A surface Zn atom (bonded to 4 O, and to O of the adsorbate; 1.2 Å below the adsorbate-free surface's top heavy atom) beside reacted H2O2 (split into HO2 (on Zn) and H (on O)) on hydroxylated wurtzite ZnO(0001), with 5.6 bridging OH per nm² (coverage 0.92 per nm²) was studied in r2SCAN ΔSCF on r2SCAN+rVV10 geometries (remark: the slab has an unscreened polarization field; the slab's own field lowers the top's lines by roughly 0.2 eV against the substrate's; other products may be lower), where its zinc 2p3/2 core-electron binding energy shift (ΔCEBE) from the same level in the substrate equals 0.07 eV and its Zn 2p3/2 XPS shift due to initial-state effects, measured from the substrate's own peak equals -0.27 eV. Within HSE06 ΔSCF on r2SCAN+rVV10 geometries, a Zn atom (in C2H5Zn; bonded to C, and to 2 O of the surface) of the adsorbed product of the step O-H* + ZnEt2 → O-ZnEt* + C2H6 on α-Al2O3(0001) chlorinated to 5.1 terminal Cl and 5.1 bridging OH per nm² (0.73 nm⁻² coverage) (remark: not checked against measurements; the product may have lower forms) is found to have a core-level shift ΔEB of Zn 2p3/2 referenced to Zn bonded to 2 C in isolated DEZ molecules of 0.57 eV. A Zn atom (in C2H5Zn; bonded to C, and to 2 S of the surface) of the adsorbed product of the step S-H* + ZnEt2 → S-ZnEt* + C2H6 on Ge(100)-(2×1), with one SH and one H on each dimer, and every SH on the same side of the row (coverage 0.78 per nm²) was studied in r2SCAN ΔSCF on r2SCAN+rVV10 geometries (remark: not checked against measurements; the product may have lower forms), where its core-level shift ΔEB of Zn 2p3/2 referenced to Zn bonded to 2 C in isolated DEZ molecules equals -1.50 eV, its initial-state part of the Zn 2p3/2 shift (relative to Zn bonded to 2 C in gaseous ZnEt2) equals 0.38 eV and its final-state (screening) part of the Zn 2p3/2 shift (relative to Zn bonded to 2 C in gaseous ZnEt2) equals -1.88 eV.